Simulation summary

Compound; Symmetry; System; Method; Remark; Result
gaseous [IrCl(CO)2]2; -; -; ωB97M-V//PBE0-D3(BJ); -; spin multiplicity of the ground state 1
amorphous SiO2 with 4.1 OH per nm²; -; "MoO2Cl2 adsorbed on a full inhibitor layer of pyridine (bound by pyridine → pyridine*; 2.1 per nm²), less one molecule per cell,, 1.45 nm² cell"; ωB97M-V//r2SCAN+rVV10; "not checked against measurements; one patch of a glass that a learned potential made; the slab has a lower form"; molecular adsorption energy, E(surface + molecule) − E(surface) − E(molecule) -1.10 eV
(100) surface of HfF4; -; reaction Hf* + F* + CF3COOH(g) → Hf(CF3COO)* + HF(g) at a top Hf atom (originally bonded to 6 F), periodic surface cell, 1.52 nm² in area; RPBE//r2SCAN+rVV10; not checked against measurements; ΔE_uptake of the ligand 0.48 eV
gaseous BMe3(NMe3); -; name: trimethyl(trimethylamine)boron; binary-encounter-Bethe (BEB) theory on Hartree-Fock orbitals with an ωB97M-V threshold; not checked against measurements; "total cross section for ionization by electron impact at 10 eV 0.195 Å²; total cross section for ionization by electron impact at 12 eV 0.848 Å²; total cross section for ionization by electron impact at 15 eV 2.57 Å²; total cross section for ionization by electron impact at 20 eV 7.33 Å²; total cross section for ionization by electron impact at 30 eV 14.5 Å²; total cross section for ionization by electron impact at 50 eV 20.5 Å²"
baddeleyite (ZrO2); -; native oxygen interstitial next to hydrogen in an interstitial position, charge 0, spin 1/2, about C1 symmetry, nucleus: Zr with 7 O at 2.04 to 2.30 Å, 2.22 Å from the atom with the most spin; r2SCAN on HSE06 geometries; "this charge is never the stable one; the isotropic part is numerically unsure by about 3 MHz; the isotropic part lacks core polarization; in a test radical the isotropic part was over 25% off the all-electron value"; ⁹¹Zr isotropic hyperfine coupling constant 7.54 MHz
non-crystalline In–Ga–Zn oxide with [In]:[Ga]:[Zn] = 4:2:3; -; O atom (bonded to 3 In and 1 Zn at 2.00 to 2.26 Å), pristine structure from quench run 3; r²SCAN; "such values missed their lab check; a learned potential made the glass"; "¹⁷O quadrupole coupling constant (C_Q) -3.06 MHz; quadrupole asymmetry parameter η 0.51"
H-phase Ti2AlN; -; -; r2SCAN + Boltzmann transport with electron-phonon scattering; this method missed its lab check on Hall coefficients for a constant mean free path; "initial slope dρ_H/dB of the ordinary Hall resistivity for B ∥ a at 295 K (negative if electron-like) -2.15 ×10⁻¹⁰ m³/C; low-field ordinary Hall coeff. (295 K, B ∥ c, n-type negative) -1.68 ×10⁻¹⁰ m³/C; direction-averaged ordinary low-field Hall coefficient R_H at 295 K (negative for electrons) -2.00 ×10⁻¹⁰ m³/C; lattice-scattering-limited Hall mobility at 295 K based on averages over directions 11 cm² V⁻¹ s⁻¹"
V3Si; No. 223; randomly placed Si atoms on V sites, V-site fraction 8%, overall site fraction 6.2/100, no phonons, direction-averaged; LDA + Kubo-Greenwood on PBEsol geometries; not checked against measurements; "residual electrical resistivity 115 μΩ cm; ratio of residual resistivity ρ_0 to defect content 18 μΩ cm per % of sites"